First-principles data

amorphous InGaZnO_x (In/Ga/Zn molar ratio 2/1/2), O atom (bonded to 1 In, 1 Ga and 2 Zn; 3.64 Å from the defect) at interstitial H (charge -1; as H on metal; nearest metals Ga at 1.7 Å, Ga at 1.8 Å, In at 2.7 Å, Zn at 3.0 Å and Ga at 3.3 Å) by HSE06 on r²SCAN geometries (remark: such values missed their lab check; a learned potential made the glass; usually not the lowest form at this charge) → C_Q(¹⁷O) 2.50 MHz
gas-phase protolysis MoH2Cp2 + CH3OH → MoH(CH3O)Cp2 + H2 by PBE0-D3(BJ)//ωB97X-D3(BJ) (remark: the same calculation in ωB97M-V missed its lab check on activation energies) → ΔH‡ (298 K, singlet path, vs. separated reactants) 215.1 kJ mol⁻¹
formation of solid tantalum from TaCl5(g) and 5 AlI3(g) with release of 5 AlClI2(g) and 5/2 I2(g) by optB88-vdW//rev-vdW-DF2 (remark: this method missed its lab check, putting depositions too far uphill) → E_elec(products) − E_elec(reactants) 3.70 eV, ΔrG at 200 °C, pi = 1 bar for every gas 2.55 eV, ΔrG at 300 °C, pi = 1 bar for every gas 2.32 eV, ΔrG at 400 °C, pi = 1 bar for every gas 2.09 eV
gaseous Ti(SiMe3)Cl3, name: trichloro(trimethylsilyl)titanium by ωB97M-V without VV10//ωB97X-D3(BJ) → dipole moment 1.98 D
GaN, Na_{Ga}, total magnetic moment 2 μB for q = 0 and 1 μB for q = -1 by DD-r²SCAN (remark: such values missed their lab check) → vertical photoluminescence energy for electron capture at charge 0 1.92 eV, vertical photoionisation energy for electron release from charge state -1 3.08 eV, vertical emission energy for radiative capture of a hole by the defect in charge state -1 0.61 eV, optical ionization energy (vertical) for hole detrapping from charge 0 1.77 eV
an antiparallel bilayer of GaS midway between AbbA BaaB and AbbA CbbC stacking, sites lettered from the bottom, anions in capitals by r²SCAN+rVV10 (remark: not checked against measurements) → energy relative to AbbA BaaB stacking 14.40 meV per unit cell, interlayer spacing d (between the facing atomic planes) 3.308 angstrom
amorphous Ga-Zn oxide (Ga:Zn = 1:5), O atom (bonded to 3 Zn; to 4 Zn without the defect; 1.71 Å from the defect) at interstitial H (charge +1; as a hydroxyl; nearest metals Zn at 2.4 Å, Zn at 2.4 Å, Zn at 2.6 Å, Zn at 2.8 Å and Zn at 2.8 Å) by DFT-r2SCAN (remark: not checked against measurements; a learned potential made the glass; includes a lasting rearrangement of the glass; without the cell's charged background, about 0.2 eV higher per unit of positive charge; with the core hole its sign may differ) → initial-state ΔBE(O 1s) vs. the O mean in the defect-free film -0.09 eV, O 1s binding energy shift without final-state effects, relative to the same atom in the absence of the defect -0.18 eV
amorphous In-Ga-O with In:Ga = 2:1, In atom (bonded to 5 O at 2.08 to 2.29 Å), quenched structure 1, no defects by r²SCAN with semicore states (remark: such values missed their lab check, which had only other elements; a learned potential made the glass) → C_Q(¹¹⁵In) -222 MHz
the aqueous cleavage of the Si-O bond of Si(OSiH3)F2-OSiH3 (a cluster model of SiO2) by water (helped by H2SO4), 3 further explicit waters, etchant at 1 mol/L, its parts already together, associative path by LC-ωPBE-D3(BJ)/SMD//B3LYP-D4 (remark: this method missed its lab check) → Gibbs free energy of the product complex relative to the separated reactants at 25 °C 47.7 kJ mol⁻¹
gaseous (3-dimethylaminopropyl)dimethylindium (InMe2(dmp)), In atom (bonded to 3 C and N), isolated gas-phase molecule by RPBE ΔSCF on r²SCAN+rVV10 geometries (remark: its lab check passed, but lacked some of these elements; its calibration, in a metal, may not carry over) → binding energy Eb of the indium 3d5/2 level with respect to the vacuum level on a scale anchored to one measured peak 449.08 eV
Pd2Si (P-62m), Pd on Si's site paired with one Si vacancy by DFT-r2SCAN (remark: not checked against measurements; may not be converged with the cell's size; the crystal distorts easily, so it may depend on the cell) → migration volume ΔVm along [001] -0.6 Å³, modulus of the saddle-point imaginary phonon frequency for c-axis migration 0.6 THz
TaN (P-6m2), free-standing 0.61 nm diameter [2-1-10] nanowire, 8 atoms per repeat, as Ta4N4, 300 K, current along the wire by PBEsol on rescaled r²SCAN geometries (remark: not checked against measurements) → G_ball (ΔEF = -0.2 eV) 2.27 G₀, G_ball (ΔEF = -0.1 eV) 3.63 G₀, G_ball (ΔEF = +0.1 eV) 2.95 G₀, G_ball (ΔEF = +0.2 eV) 2.32 G₀
amorphous InGaZnO_x (In/Ga/Zn molar ratio 3/2/1), O atom (bonded to 3 In; 3.53 Å from the defect) at interstitial H (charge +1; as a hydroxyl; nearest metals Ga at 2.4 Å, In at 2.6 Å, In at 2.9 Å, In at 2.9 Å and In at 3.1 Å) by DFT-r2SCAN (remark: not checked against measurements; a learned potential made the glass; includes a lasting rearrangement of the glass; without the cell's charged background, about 0.2 eV higher per unit of positive charge; with the core hole its sign may differ) → initial-state ΔBE(O 1s) vs. the O mean in the defect-free film -0.54 eV, O 1s binding energy shift without final-state effects, relative to the same atom in the absence of the defect 0.12 eV
B-Ta2O5 (C2/c), Er_{Ta} by DFT-HSE06 (remark: a further charge may be stable) → most positive stable charge 0.00 e, minimum stable charge q_min -2 e
germanium (100) surface in the 2×1 reconstruction with one hydrogen atom at each end of every dimer, etch step (*Ge)2(*GeH)GeH + HCl(g) → (*Ge)2(*GeH)GeCl + H2(g) (HCl replacing H), 1.28 nm² supercell by rev-vdW-DF2//r²SCAN+rVV10 (remark: r2SCAN+rVV10 missed its lab check on barriers) → activation energy from the adsorbed state 1.01 eV, barrier height relative to the separated reactants 0.81 eV, Ea,rev (from adsorbed products) 1.61 eV, overall barrier height (greatest energy of any state above any preceding one, desorption steps included) 1.01 eV
pair of neutral Rb and Sb atoms in vacuum, lowest-energy state found, zero impact parameter, as a function of c.m. collision energy by scalar-relativistic PBE0 (remark: not checked against measurements) → r_min at 1 eV 2.463 angstrom, r_min at 3 eV 2.196 angstrom, r_min at 10 eV 1.856 angstrom, r_min at 30 eV 1.552 angstrom, r_min at 100 eV 1.222 angstrom, r_min at 300 eV 0.943 angstrom
pair of neutral Mg and Ru atoms in vacuum, lowest electronic state found, relative to the separated-atom limit by scalar-relativistic LDA (remark: not checked against measurements) → V(r = 0.2 Å) 9720.8 eV, V(r = 0.25 Å) 5963.4 eV, V(r = 0.3 Å) 3887.9 eV, V(r = 0.35 Å) 2679.3 eV, V(r = 0.4 Å) 1925.5 eV, V(r = 0.45 Å) 1400.8 eV
pair of neutral V and Ru atoms in vacuum, lowest electronic state found, relative to the separated-atom limit by scalar-relativistic r²SCAN (remark: not checked against measurements; r2SCAN's free V atom has a configuration that isn't the lowest in CCSD(T)) → V(r = 1.5 Å) 0.628 eV, V(r = 1.6 Å) -2.100 eV, V(r = 1.8 Å) -3.742 eV
wet-etch reaction in which aqueous HF2⁻ breaks the Ge-Ge bond of germanium modeled as a GeH(GeH3)(OH)-GeH3 cluster, 3 extra explicit H2O, [etchant] = 1 M, direct route, no adduct by PBE0-D3(BJ)/SMD//B3LYP-D4 (remark: this method missed its lab check) → ΔG(separated reactants → reactant complex) at 25 °C 21.7 kJ mol⁻¹, TS1 Gibbs energy minus the sum of the isolated reactant Gibbs energies (Ge-F formation, Ge-Ge scission, T = 25 °C) 120.0 kJ mol⁻¹, Gibbs free energy change from the separated reactants to the bond-cleaved intermediate bearing a new group on the central atom at 25 °C 116.3 kJ mol⁻¹, Gibbs free energy of TS2 (2 H transfers) relative to the separated reactants at 25 °C 124.6 kJ mol⁻¹, Gibbs free energy of the product complex relative to the separated reactants at 25 °C 21.1 kJ mol⁻¹
a-HfO2 with a surface OH coverage of 6.7 per nm², reaction O-H* + TiCl4 → O-TiCl3* + HCl, surface cell area 1.19 nm², p = 10 Pa by transition-state theory on HSE06-D3(BJ)//r²SCAN+rVV10 (remark: not checked against measurements; one patch of a glass that a learned potential made) → Ea for desorption of the gaseous product (Arrhenius, 250 °C) 0.21 eV, decadic logarithm of the rate constant for release of the gaseous product from the surface in s⁻¹ at 250 °C 12.6
ScCu2 (I4/mmm) by PBEsol + Boltzmann transport (remark: the same calculation in r2SCAN missed its lab check) → λa at 295 K, electron mean free path from (ρλ)_a/ρph,a 11.3 nm, electron mean free path λ along c at 295 K, from the ρλ product and the phonon-limited resistivity 11.4 nm, a-axis electron mean free path at 295 K (current-weighted average) 12.1 nm, current-weighted electron MFP along c at 295 K 12.4 nm
transition state in the aqueous cleavage of the Si-O bond of SiH3-OSiH3 (a cluster model of hydrogen silsesquioxane) by water (helped by H3PO4), 3 further explicit waters, etchant at 1 mol/L, direct path with no adduct; at this point: Si-O forms, Si-O breaks and 3 H transfers by ωB97M-V/SMD//B3LYP-D4 → bond order (Wiberg) of the Si–O linkage to the departing fragment 0.32, IAO atomic charge at the Si centre 0.98 e, IAO atomic charge on the departing O atom -0.86 e, Wiberg bond index of the forming Si–O bond 0.48
Al(C2H5)Br adsorbed on the (110) facet of Al3Ti with Al as the terminating layer by rev-vdW-DF2 → d_min(Al–Ti), adsorbate Al to surface Ti 2.67 angstrom, shortest aluminum-aluminum bond from adsorbate to surface 2.87 angstrom, d_min(Br–Al), adsorbate Br to surface Al 2.55 angstrom, r(Al–Br) within the adsorbate 2.59 angstrom, r(Al–C) within the adsorbate 1.99 angstrom, longest C-H bond length in the adsorbate 1.11 angstrom
pair of neutral Xe and La atoms in vacuum, most stable electronic state found by scalar-relativistic r²SCAN → ε_HOMO(R = 0.35 Å) -3.61 eV, ε_HOMO(R = 0.4 Å) -2.28 eV, ε_HOMO(R = 0.45 Å) -2.18 eV, ε_HOMO(R = 0.5 Å) -7.57 eV, ε_HOMO(R = 0.6 Å) -5.71 eV, ε_HOMO(R = 0.7 Å) -3.83 eV